Calculated properties

* amorphous In-Ga-O with In:Ga = 1:5, Ga atom (bonded to 4 O; to 5 O without the defect; 2.20 Å from the defect) at an O vacancy (charge +2; the missing O was bonded to 4 Ga; nearest metals Ga at 2.2 Å, Ga at 2.3 Å, Ga at 3.1 Å, Ga at 3.1 Å and Ga at 3.1 Å): r²SCAN (remark: such values missed their lab check; a learned potential made the glass; includes a lasting rearrangement of the glass) C_Q(⁷¹Ga) 10.2 MHz, asymmetry parameter η of the electric field gradient tensor 0.85
* a-Si3N4 with F and NH (rearranged structure), one impact of a neutral 5 eV O atom, normal incidence, impact parameter 1.77 Å to H (0.7 Å above the top) and 1.30 Å to N (at the top), slab at 0 K, depths below the host's highest atom, negative above it: r2SCAN molecular dynamics (remark: the total energy wasn't well conserved; one trajectory, not a mean; a learned potential made the glass) rise in potential energy 1.2 fs into the simulation -0.06 eV, rise in potential energy 9.2 fs into the simulation -0.15 eV, rise in potential energy 17.2 fs into the simulation -0.03 eV, rise in potential energy 25.3 fs into the simulation 0.14 eV, rise in potential energy 33.5 fs into the simulation -0.37 eV, rise in potential energy 41.9 fs into the simulation 1.36 eV
* elementary step CH3CH2I* → CH2CH2I* + H* on CO-covered Ru(0001) with 9.8 preadsorbed CO per nm², surface cell area 1.02 nm²: harmonic transition-state theory on rev-vdW-DF2 (remark: this method missed its lab check on clean surfaces' barriers; an adsorbed state may be short-lived; only an estimate, as no saddle converged; further bonds break past the saddle) 300 °C reverse rate constant per site at unit coverages, log10(k/s⁻¹) 9.7
* reaction Pt(acac)2(g) + 23 H2O2(g) → Pt(s) + 10 CO2(g) + 30 H2O(g), acac: acetylacetonate: rev-vdW-DF2 (remark: this method missed its lab check, putting depositions too far uphill) reaction energy (electronic) -71.55 eV, free energy of reaction, ΔG_r, at 200 °C and a partial pressure of 1 bar for each gas -82.53 eV, free energy of reaction, ΔG_r, at 300 °C and a partial pressure of 1 bar for each gas -84.69 eV, free energy of reaction, ΔG_r, at 400 °C and a partial pressure of 1 bar for each gas -86.79 eV
* silica (SiO2) in P41212, tetragonal, low cristobalite, (001)[010] shear, all other stress components relaxed: r²SCAN linear-elastic shear modulus 76 GPa
* amorphous SnO2 network, reaction Sn-O + H2O → Sn-OH + H-O of one molecule with one Sn-O bond, at the transition state for one representative 2.04 Å Sn–O bond, attacked Sn coordinated by 7 O, leaving O by 3 Sn at 109° and 133° to that bond: r2SCAN+rVV10 (remark: a learned potential made the glass) q_Bader(attacked Sn) 2.54 e, AIM charge on the departing oxygen atom -1.26 e, QTAIM charge of the molecule's O atom -1.30 e, Bader charge on the transferred H atom 0.59 e
* monoclinic gallium(III) oxide, Ca_{Ga}–H_{i} complex, 6-fold O-coordinated Ga site, mean distance 2.00 Å, total magnetic moment 1 μB for q = +1 and 0 μB for q = 0: DD-r2SCAN generalized coordinate change ΔQ, charge states +1/0 2.93 amu^½ Å, peak atomic displacement for the +1/0 charge-state pair 0.24 Å
* dissociation of adsorbed Al(CH3)2Cl into adsorbed Al(CH3)2 and Cl on Al/Ni-terminated NiAl(110) with 12.8 preadsorbed Al atoms per nm², surface cell area 0.94 nm²: optB88-vdW//rev-vdW-DF2 (remark: this method puts whole depositions too far uphill; an adsorbed state may be short-lived; the surface itself rearranges) reaction energy relative to isolated adsorbed species, without coadsorbate interactions 0.21 eV
* diamond cubic silicon, Bi_{Si}–Zn_{Si} complex, charge-state-specific ground-state geometry: HSE lowest principal elastic dipole moment at charge -1 and E_F = E_v (positive sign: defect expands the lattice) 9.1 eV, median eigenvalue of P_ij for q = -1 and E_F = E_v (positive = lattice expansion) 10.6 eV, P_max(q = -1, E_F = E_VBM), largest eigenvalue of the elastic dipole tensor (positive = expansion) 10.6 eV
* bare Au(111), ordered monolayer of the amine C4H11N (R-NH2 → RNH2*, R = butyl), 5.49 molecules per nm², 2 per cell: optB88-vdW on rev-vdW-DF2 geometries (remark: not checked against measurements; noisy by about 0.05 eV; without the herringbone reconstruction) bare-surface work function Φ_0 5.49 eV
* hexagonal lanthana in P-3m1, trigonal, Cr_{La}, total spin moment of 5 μB in the -2 charge state and 4 μB in the -3 charge state: HSE (remark: one charge is never the lowest (negative U); the spin is unsure; it has rearranged away from the named sites; the host also self-traps holes; such energies were too low in their lab check) vertical emission energy for radiative capture of a hole by the defect in charge state -3 3.83 eV
* aniline adsorbed on hydroxylated monoclinic ZrO2(-111), with 2.3 terminal OH, 2.3 bridging OH and 2.3 H2O per nm², coverage 0.75 per nm², intact: rev-vdW-DF2//r2SCAN+rVV10 (remark: not checked against measurements) adsorption energy (negative if bound) -1.14 eV
* reaction Al(CH3)2Cl* → Al(CH3)Cl* + CH3* on Al/Rh-terminated RhAl(110) precovered with 3.0 CH2CHCH2 per nm², surface cell area 1.01 nm²: harmonic transition-state theory on rev-vdW-DF2 (remark: this method missed its lab check on clean surfaces' barriers; the barrier may be too high, as the path starts above the reactants' lowest state; may be too fast, as any rise to the separated fragments isn't counted) lg(k_fwd/s⁻¹) at 200 °C 2.1, lg(k_fwd/s⁻¹) at 300 °C 3.8, lg(k_fwd/s⁻¹) at 400 °C 5.0, log10(reaction probability per collision from the gas) at 300 °C, site blocking by the layer ignored -2.3
* interstitial O near the interface of amorphous Al2O3 on amorphous InGa3Zn2O8, 0.2 Å into the amorphous Al2O3 from interface 1, bonded to 1 Ga + 1 O at charge +1, bonded to 2 Ga + 1 Zn at charge -2: r²SCAN (remark: one site in one model; its depth differs with its charge; the same calculation in HSE06 missed its lab check) effective U for charge state 0 0.66 eV, effective U for charge state -1 -0.36 eV
* the reaction NH* + O* → OH* + N* on Al-terminated D023-ZrAl3(110): RPBE//rev-vdW-DF2 (remark: not checked against measurements) reaction energy relative to isolated adsorbed species, without coadsorbate interactions 0.58 eV
* amorphous In-Ga oxide (In:Ga = 2:1), O atom (bonded to 2 In and 1 Ga; 3.95 Å from the defect) at an O vacancy holding two H (charge 0; as two H on metals; the missing O was bonded to 1 In and 2 Ga; nearest metals Ga at 2.0 Å, Ga at 2.1 Å, In at 2.4 Å, In at 2.9 Å and Ga at 3.6 Å): LAK on r2SCAN geometries (remark: such values missed their lab check; a learned potential made the glass) ¹⁷O quadrupolar coupling constant C_Q 4.72 MHz
* amorphous In-Ga-O with In:Ga = 1:2, Ga atom (bonded to 5 O; 2.35 Å from the defect) at interstitial H (charge +1; as a hydroxyl; nearest metals Ga at 2.3 Å, Ga at 2.4 Å, In at 2.8 Å, Ga at 3.0 Å and Ga at 3.0 Å): LAK on r2SCAN geometries (remark: such values missed their lab check; a learned potential made the glass) C_Q(⁷¹Ga) 24.5 MHz
* (CH2)_N in free-standing monolayer h-BN: r2SCAN+rVV10 + spin-orbit coupling (remark: the same atoms are lower as another defect; such values missed their lab check) ε(+1/0) − E_v 1.82 eV, vacuum-referenced (+1/0) charge transition level -4.22 eV, ε(0/-1) − E_v 2.28 eV, vacuum-referenced (0/-1) charge transition level -3.77 eV
* m-HfO2(010) between Pt(111) electrodes, O atom (bonded to 3 Hf at 2.03 to 2.16 Å; 0.5 Å from the defect's centre; 3.7 Å into the monoclinic HfO2(010) from the electrode's outer plane) at an O vacancy (4.1 Å into the monoclinic HfO2(010) from the electrode's outer plane) in a stack: PBEsol ΔSCF on r2SCAN geometries (remark: atoms' shifts narrowly missed their lab check; one small model of the interface; atoms move off their sites; the defect has rebonded away from its first site; the oxide's binding energies are probably too high) Fermi-level-referenced O 1s binding energy (calibrated with one measured line) 530.44 eV
* amorphous 5:1:6 indium-gallium-zinc oxide, In atom (bonded to 5 O; to 6 O without the defect; 3.40 Å from the defect) at interstitial H (charge -1; as a hydroxyl; nearest metals Zn at 2.6 Å, In at 2.7 Å, Ga at 2.8 Å, In at 2.9 Å and In at 2.9 Å): r²SCAN (remark: not checked against measurements; a learned potential made the glass; it may ionize in a larger cell; metals trap two of the electrons, and in HSE06 such forms are almost never as stable as charge +1; without the cell's charged background, about 0.2 eV higher per unit of positive charge; with the core hole its sign may differ) initial-state ΔBE(In 1s) vs. the In mean in the defect-free film 0.05 eV, defect-induced initial-state shift in the In 1s binding energy of the same atom -0.10 eV
* amorphous In-Zn oxide (In:Zn = 1:2), O atom (bonded to 1 In and 3 Zn; 2.70 Å from the defect) at an O vacancy with two H 4.3 Å away (charge 0; as two H on metals; the missing O was bonded to 4 In; the metals nearest to the vacant site are In at 2.2 Å, In at 2.7 Å, In at 2.7 Å, In at 2.9 Å and Zn at 3.0 Å): LAK on r2SCAN geometries (remark: such values missed their lab check; a learned potential made the glass; includes a lasting rearrangement of the glass) ¹⁷O quadrupolar coupling constant C_Q 2.60 MHz
* sapphire (aluminum oxide), C_{Al}–Zr_{Al} complex, charge state +2: r²SCAN (remark: such values missed their lab check, which had only other elements) initial-state chemical shift of the Al 2p binding energy with respect to the defect-free host, averaged over 2 atoms located 3.2 Å from the center of the defect 0.38 eV, initial-state chemical shift of the Al 2p binding energy with respect to the defect-free host, averaged over 3 atoms located 3.8 Å from the center of the defect 0.98 eV
* gaseous GaCl2(NH2), name: amidodichlorogallium: G0W0@ωB97X-D3(BJ)//ωB97X-D3(BJ) vertical ionization energy from occupied level 1 (counted from the HOMO, degenerate levels as one) 10.6 eV
* zinc-blende indium phosphide, diffusion of the S_{P}-V_{P} complex, path: the lowest for long-range travel, charge +2: r²SCAN (remark: the pair may not be bound; this method missed its lab check) diffusion barrier at -1.5% volume change under isotropic (hydrostatic) strain 2.340 eV, diffusion barrier at +1.5% volume change under isotropic (hydrostatic) strain 2.242 eV, minimum hopping barrier among orientations at ε_biaxial = -2% in the (001) plane 2.060 eV, minimum hopping barrier among orientations at ε_biaxial = +2% in the (001) plane 2.072 eV, diffusion barrier for the most favourable orientation under uniaxial [110] loading, strain -1% 2.273 eV, diffusion barrier for the most favourable orientation under uniaxial [110] loading, strain +1% 2.216 eV